Simulation summary

- diffusion of the pair of substitutional S and a vacancy on Si sites along the coincidence interface of tetragonal MoSi2(110) with β-Si3N4(0001), 3:1 lattice match, 29.9° rotation, strains of 3.1% and 2.8% in Si3N4: RPBE (remark: the same calculation in r2SCAN missed its lab check; an idealized interface) ΔE_seg (reference: same defect in bulk MoSi2, negative = segregation favored) -1.52 eV
- diffusion of the interstitial N along the coincidence interface of tetragonal MoSi2(110) with two sheets of graphene, 4:13 coincidence cell, 13.9° rotation, graphene strained 2.1% and 1.8%: r2SCAN+rVV10 (remark: the same calculation in r2SCAN missed its lab check; an idealized interface) ΔE_seg (reference: same defect in bulk MoSi2, negative = segregation favored) -4.47 eV
- diffusion of the Si self-interstitial along the coincidence interface of tetragonal MoSi2(110) with Ru(0001), near-coincidence match 7:19, rotated through 4.2°, Ru layer strained in plane by 1.6% and 1.3%: r2SCAN (remark: this method missed its lab check; an idealized interface; metastable, as the host can rebuild around the defect; the defect probably lies lower away from the interface) ΔE_seg (reference: same defect in bulk MoSi2, negative = segregation favored) -2.97 eV
- diffusion of the interstitial H along the (112)[1-10] symmetric tilt grain boundary in C11b MoSi2: RPBE (remark: not checked against measurements) ΔE_seg (reference: same defect in bulk MoSi2, negative = segregation favored) -0.85 eV